| formula | space group | method | result |
|---|---|---|---|
| C10H10CoI | Cmcm | r²SCAN + SOC | valence-band spin splitting 0.00 meV; valence-band spin-splitting constant 0.00 eV Å; CB spin splitting 0.00 meV; linear spin-splitting coefficient of the conduction band 0.00 eV Å |
| K3Hg2SbO6 | C2/m | r²SCAN + SOC | valence-band spin splitting 0.00 meV; valence-band spin-splitting constant 0.00 eV Å; CB spin splitting 0.00 meV; linear spin-splitting coefficient of the conduction band 0.00 eV Å |
| SrAcTcN4 | P21/m | r²SCAN + SOC | valence-band spin splitting 0.00 meV; valence-band spin-splitting constant 0.00 eV Å; CB spin splitting 0.00 meV; linear spin-splitting coefficient of the conduction band 0.00 eV Å |
| ordered NbIrSn0.5Ge0.5 | Pm | r²SCAN + SOC | valence-band spin splitting 5 meV; valence-band spin-splitting constant 0.19 eV Å; CB spin splitting 0.00 meV |
| Rb3Ca2BiO6 | C2/m | r²SCAN + SOC | valence-band spin splitting 0.00 meV; valence-band spin-splitting constant 0.00 eV Å; CB spin splitting 0.00 meV; linear spin-splitting coefficient of the conduction band 0.00 eV Å |
| SrS2 | I4/mcm | r²SCAN + SOC | valence-band spin splitting 0.00 meV; valence-band spin-splitting constant 0.00 eV Å; CB spin splitting 0.00 meV; linear spin-splitting coefficient of the conduction band 0.00 eV Å |
| CsTlAs | C2/m | r²SCAN + SOC | valence-band spin splitting 0.00 meV; valence-band spin-splitting constant 0.00 eV Å; CB spin splitting 0.00 meV; linear spin-splitting coefficient of the conduction band 0.00 eV Å |
| MgScInCl6 | P-31c | r²SCAN + SOC | valence-band spin splitting 0.00 meV; valence-band spin-splitting constant 0.00 eV Å; CB spin splitting 0.00 meV; linear spin-splitting coefficient of the conduction band 0.00 eV Å |
| Ca2MgBr6 | C2/m | r²SCAN + SOC | valence-band spin splitting 0.00 meV; valence-band spin-splitting constant 0.00 eV Å; CB spin splitting 0.00 meV; linear spin-splitting coefficient of the conduction band 0.00 eV Å |
| ZnHPO4·H2O | P-1 | r²SCAN + SOC | valence-band spin splitting 0.00 meV; valence-band spin-splitting constant 0.00 eV Å; CB spin splitting 0.00 meV; linear spin-splitting coefficient of the conduction band 0.00 eV Å |
| K2Pt(PO4)2 | P-3 | r²SCAN + SOC | valence-band spin splitting 0.00 meV; valence-band spin-splitting constant 0.00 eV Å; CB spin splitting 0.00 meV; linear spin-splitting coefficient of the conduction band 0.00 eV Å |
| Cs2Pd(CO3)2 | C2/m | r²SCAN + SOC | valence-band spin splitting 0.00 meV; valence-band spin-splitting constant 0.00 eV Å; CB spin splitting 0.00 meV; linear spin-splitting coefficient of the conduction band 0.00 eV Å |
| ScPO4 | Cmcm | r²SCAN + SOC | valence-band spin splitting 0.00 meV; valence-band spin-splitting constant 0.00 eV Å; CB spin splitting 0.00 meV; linear spin-splitting coefficient of the conduction band 0.00 eV Å |
| C8H18Cl2N2O2Zn | P-1 | r²SCAN + SOC | valence-band spin splitting 0.00 meV; valence-band spin-splitting constant 0.00 eV Å; CB spin splitting 0.00 meV; linear spin-splitting coefficient of the conduction band 0.00 eV Å |
| Cs2CaCl4 | I4/mmm | r²SCAN + SOC | valence-band spin splitting 0.00 meV; valence-band spin-splitting constant 0.00 eV Å; CB spin splitting 0.00 meV; linear spin-splitting coefficient of the conduction band 0.00 eV Å |
| C17H15ClO2 | P21 | r²SCAN + SOC | valence-band spin splitting 0.00 meV; CB spin splitting 0.00 meV |